DFT results

## Eu2CdZn (space group P4/mmm), 151Eu Mössbauer spectrum
DFT (r2SCAN) results
Eu Mössbauer shift δ (w.r.t. EuF$_3$): -6.7 mm/s
eQV_zz(Eu): -1.63 mm/s
electric field gradient V$_{zz}$ at Eu: -1.30 ×10²¹ V/m²
η of the EFG at Eu: 0.00

## EuBi$_2$O$_4$I (space group P4/mmm, tetragonal), Mössbauer hyperfine parameters of 151Eu
DFT (r2SCAN) results
Eu Mössbauer shift δ (w.r.t. EuF$_3$): 1.3 mm/s

## EuGe (space group Cmcm, orthorhombic), Mössbauer hyperfine parameters of 151Eu
DFT (r2SCAN) results
Eu Mössbauer shift δ (w.r.t. EuF$_3$): -8.3 mm/s
eQV_zz(Eu): -4.32 mm/s
electric field gradient V$_{zz}$ at Eu: -3.44 ×10²¹ V/m²
η of the EFG at Eu: 0.30

## NaEuTl$_2$ (space group Fm$\bar{3}$m, cubic), Mössbauer hyperfine parameters of 151Eu
DFT (r2SCAN) results
Eu Mössbauer shift δ (w.r.t. EuF$_3$): -8.6 mm/s
eQV_zz(Eu): 0.69 mm/s
electric field gradient V$_{zz}$ at Eu: 0.55 ×10²¹ V/m²
η of the EFG at Eu: 0.00

## EuNi2B2C (space group I4/mmm), 151Eu Mössbauer spectrum
DFT (r2SCAN) results
Eu Mössbauer shift δ (w.r.t. EuF$_3$): -5.5 mm/s

## Ca$_2$EuSbBr$_3$ (space group P4/mmm, tetragonal), Mössbauer hyperfine parameters of 151Eu
r2SCAN+rVV10 results
Eu Mössbauer shift δ (w.r.t. EuF$_3$): -12.2 mm/s
eQV_zz(Eu): -20.84 mm/s
electric field gradient V$_{zz}$ at Eu: -16.6 ×10²¹ V/m²
η of the EFG at Eu: 0.00

## FrEuBi (space group P4/nmm, tetragonal), Mössbauer hyperfine parameters of 151Eu
r2SCAN+rVV10 results
Eu Mössbauer shift δ (w.r.t. EuF$_3$): -9.9 mm/s
eQV_zz(Eu): 8.21 mm/s
electric field gradient V$_{zz}$ at Eu: 6.53 ×10²¹ V/m²
η of the EFG at Eu: 0.08

## EuPdCd (space group Pnma, orthorhombic), Mössbauer hyperfine parameters of 151Eu
DFT (r2SCAN) results
Eu Mössbauer shift δ (w.r.t. EuF$_3$): -6.6 mm/s
eQV_zz(Eu): 7.47 mm/s
electric field gradient V$_{zz}$ at Eu: 5.94 ×10²¹ V/m²
η of the EFG at Eu: 0.44